Simulation summary

crystal  space group  functional  remark  constant-volume specific heat (Cv, 298 K) [kJ/(kg K)]
Ca1 O10 P2 V2  Fdd2, no. 43  r2SCAN+U  -  0.681
LaScGe2O7  C2  r2SCAN meta-GGA  -  0.465
chalcopyrite MgSiP$_2$  I-42d, no. 122  r2SCAN meta-GGA  -  0.723
Mg2FeTaO6  R3  r2SCAN+U  -  0.489
Ba1 Fe1 O6 Te1  P312, no. 149  r2SCAN+U  Force constants that were fitted to randomly displaced supercells do give a clearly imaginary mode, which these waves may have missed  0.409
LiSrAlF6  P-31c  r2SCAN meta-GGA  -  0.770
Rb(HF)(H2PO4)  Pna21  r2SCAN meta-GGA  -  0.676
K2Co(SeO4)2·2H2O  P-1  r2SCAN+U  -  0.684
Ba5Ho8Mn4O21  I4/m  r2SCAN+U  -  0.313
NaPdPS4  I4/mcm  r2SCAN meta-GGA  -  0.525
Ag2 O4 Se1  Fddd, no. 70  r2SCAN meta-GGA  -  0.390
Cs2HgSe2  Pbam  r2SCAN+rVV10  -  0.196
ordered In$_{0.5}$Ga$_{1.5}$O$_3$  P-1, no. 2  r2SCAN meta-GGA  -  0.443
CaMg5P4  P-3m1  r2SCAN meta-GGA  -  0.778
elpasolite Cs$_2$KCrF$_6$  -  r2SCAN+U  -  0.469
CaZnZr2N4  Cmcm  r2SCAN meta-GGA  -  0.458
Cu1 Mg2 O8 P2  P-1, no. 2  r2SCAN meta-GGA  -  0.698
As4 Be1 Si2 Zn1  I-4, no. 82  r2SCAN meta-GGA  -  0.399
Cd2 Ge1 P4  Pnma, no. 62  r2SCAN meta-GGA  -  0.369
CsGdSiS4  P212121  r2SCAN+rVV10  -  0.346
Al1 Ba2 Li1 S4  P2$_1$/m, no. 11  r2SCAN+rVV10  -  0.410
LiNbO3-type ZnTiO3  R3c  r2SCAN meta-GGA  -  0.596
CoTeO3  Pnma  r2SCAN+U  -  0.427
α-CrF$_4$  -  r2SCAN+U+rVV10  -  0.760